First-principles data

r²SCAN+U+rVV10 run on sarcopside-type Ni3(PO4)2 in P21/c (remark: the magnetic order is undecided) finished: magnetization M = 0.15 μ_B/atom
DFT-HSE06 run on monoclinic Cu2MgSiSe2S2 in C2 finished: magnetization M = 0.00 μ_B/atom
HSEsol run on cubic SrGe26Te27 in Fm-3m finished: magnetization M = 0.00 μ_B/atom
DFT-r2SCAN run on triclinic VS4I in P-1 finished: magnetization M = 0.00 μ_B/atom
DFT-r2SCAN run on orthorhombic NaGaSiO4 in Pna21 finished: magnetization M = 0.00 μ_B/atom
DFT-r2SCAN run on orthorhombic YMnAl in Imma finished: magnetization M = 0.00 μ_B/atom
DFT-r2SCAN run on tetragonal Ti4Ga3Ge5 in I-4m2 finished: magnetization M = 0.00 μ_B/atom
DFT-r2SCAN run on Zr10In3Sb3 in Fmm2 finished: magnetization M = 0.00 μ_B/atom
DFT-r2SCAN run on Sc4Sn2C in I4/mmm finished: magnetization M = 0.00 μ_B/atom
DFT-r2SCAN run on hexagonal TaS in P-6m2 finished: magnetization M = 0.00 μ_B/atom
DFT (LDA) run on hexagonal La5Pb3 in P63/mcm finished: magnetization M = 0.00 μ_B/atom
DFT-r2SCAN run on orthorhombic AuSc7Hf16N16 in Fmmm finished: magnetization M = 0.00 μ_B/atom
r²SCAN+rVV10 run on monoclinic Mg6SeS5 in C2/m finished: magnetization M = 0.00 μ_B/atom
r²SCAN+rVV10 run on orthorhombic Y4C5 in Pbam finished: magnetization M = 0.00 μ_B/atom
DFT-r2SCAN run on orthorhombic Y3AgN in Cmcm (remark: the magnetic order is undecided) finished: magnetization M = 0.27 μ_B/atom
DFT (LDA) run on tetragonal Zr2Ir in I4/mcm finished: magnetization M = 0.00 μ_B/atom